Calculated properties

DFT-PBEsol predicts that ZrAuGa (P6̄m2) has a ΔH_f of -0.67 eV per atom. In experiments on ZnMn2O4 (I41/amd), the formation enthalpy is -1337 kJ/mol (hetaerolite, 298.15 K). DFT-r2SCAN predicts that ZnMn2O4 (I41/amd) has a ΔH_f of -2.00 eV per atom. r²SCAN+U predicts that Mg₅O₂(AsO₄)₂ (P1̄) (non-spin-polarized) has a ΔH_f of -2.42 eV per atom. DFT-r2SCAN predicts that TbGaO3 (Pnma) has a ΔH_f of -3.02 eV per atom.